Computed values

ZrTaSi2 (space group Pmc2_1); DFT-PBEsol; density of states within about 0.4 eV of the Fermi level: 0.442 states/eV per atom
Cd2ZnSe3 (space group P3m1); Stillinger-Weber (force field); bulk modulus: 58 GPa
hexagonal gallium mononitride, +0.5% uniaxial strain along [11-20]; DFT-PBEsol; mean transverse strain: -0.123 %
Ni2GeSi (space group P2_1/m), +1.2% biaxial strain in the (001) plane; DFT-PBEsol; lattice constant a: 5.291 Å; lattice constant b: 3.411 Å; lattice constant c: 5.594 Å; density: 7.173 g/cm³; mean distance to the nearest neighbour: 2.300 Å; shortest distance from Si to its first shell of neighbours: 2.274 Å
Ge3Si3N8 (space group Pm); DFT-r2SCAN; shortest distance from Si to its first shell of neighbours: 1.730 Å; longest distance from Si to its first shell of neighbours: 1.779 Å
bismuth chromite (space group P4mm), at 6 GPa; DFT-r2SCAN (remark: doubtful); density of states within about 0.2 eV of the Fermi level: 0.015 states/eV per atom
WReSe4 (space group P-6m2); optB88-vdW; theoretical band gap: 0.00 eV
NiAs-type BiNi; DFT-PBE; density: 11.17 g/cm³; mean distance to the nearest neighbour: 2.688 Å; lattice constant a: 4.181 Å; lattice constant c: 5.256 Å; mean distance from the Ni site to its 8 nearest neighbours: 2.718 Å; vs experimental value: a = 4.07, c = 5.33 Å (anti-NiAs type, 298 K)